Calculated properties

Sr$_2$CdCu (R3m); rSCAN (remark: doubtful: it includes the strain energy of another functional's geometry); ΔE$_f$ -0.14 eV/atom
InScCu$_4$ (F$\bar{4}$3m); SCAN (remark: doubtful: it includes the strain energy of another functional's geometry); ΔE$_f$ -0.33 eV/atom
ReSSe (P$\bar{3}$m1); RPA@r2SCAN; ΔE$_f$ -0.18 eV/atom
WSCl$_4$ (P$\bar{1}$); LDA (remark: doubtful: it includes the strain energy of another functional's geometry); ΔE$_f$ -0.96 eV/atom
Y$_2$Co$_2$Te (P$\bar{6}$m2); PBEsol; ΔE$_f$ -0.69 eV/atom
Sc2TiCu3 (Cmmm); r2SCAN; ΔE$_f$ -0.19 eV/atom
Mg2HgZnSe4 (R3m); PBEsol; ΔE$_f$ -0.80 eV/atom
NaBeAs (P6$_3$/mmc); r2SCAN; ΔE$_f$ -0.54 eV/atom
La$_3$Y$_3$Zn$_3$Al$_2$Ga (Imm2); MACE-MPA-0 (machine-learned potential); ΔE$_f$ -0.40 eV/atom
Co$_2$Ni$_2$GaHg$_3$ (Fmmm); r2SCAN+rVV10 (remark: doubtful: it includes the strain energy of another functional's geometry); ΔE$_f$ 0.24 eV/atom
AlZn2AgSO3 (Cm); LDA; ΔE$_f$ -1.56 eV/atom
Nb$_3$IrPt$_2$ (P4/mmm); PBEsol; ΔE$_f$ -0.64 eV/atom
Cu$_2$In$_2$STe$_3$ (C2); PBEsol; ΔE$_f$ -0.28 eV/atom
TaTiCN (Pmn2$_1$); PBEsol; ΔE$_f$ -1.13 eV/atom
AuIn (P6$_3$/mmc); r2SCAN; ΔE$_f$ -0.28 eV/atom [experiment: AuIn (phase not stated): formation enthalpy = -10.8 kcal/mol, or -0.234 eV/atom (298.15 K)]
MgZn$_4$Se$_3$Te$_2$ (R3m); r2SCAN+rVV10; ΔE$_f$ -0.75 eV/atom
Hf$_2$AlC (R$\bar{3}$m); r2SCAN+rVV10; ΔE$_f$ -0.76 eV/atom
CaCuZn (Imma); PBEsol; ΔE$_f$ -0.17 eV/atom
Li3AgGe2O6 (P21); HSE06; ΔE$_f$ -1.66 eV/atom
InGaAlN$_3$ (P6$_3$mc); PBEsol; ΔE$_f$ -0.59 eV/atom
BaCaIrAgN (Imma); r2SCAN; ΔE$_f$ -0.54 eV/atom
ScPd$_4$Au (F$\bar{4}$3m); LDA; ΔE$_f$ -0.47 eV/atom
WTaTe$_4$ (R3m); LDA (remark: doubtful: it includes the strain energy of another functional's geometry); ΔE$_f$ -0.11 eV/atom
MgV$_4$GaC$_2$ (P$\bar{6}$m2); PET-OMAD-S (machine-learned potential); ΔE$_f$ -0.45 eV/atom
BaCaBiPO$_6$ (R3); r2SCAN; ΔE$_f$ -2.26 eV/atom
AsSeF (P2$_1$/m); r2SCAN (remark: doubtful: it includes the strain energy of another functional's geometry); ΔE$_f$ -1.02 eV/atom
Ta5Fe (P4/mmm); HSE06; ΔE$_f$ 0.03 eV/atom
Hg$_4$SSe$_3$ (R3m); r2SCAN; ΔE$_f$ -0.24 eV/atom
Mg6ZrO8 (Fm-3m); MACE-MPA-0 (machine-learned potential); ΔE$_f$ -2.83 eV/atom
Zr$_6$AgGa (Pm$\bar{3}$); HSE06 (remark: doubtful: it includes the strain energy of another functional's geometry); ΔE$_f$ -0.15 eV/atom
AlPTe$_3$Se (P1); SevenNet-l3i5 (machine-learned potential); ΔE$_f$ -0.18 eV/atom
InGaAsSb (P$\bar{4}$m2); HSE06; ΔE$_f$ -0.28 eV/atom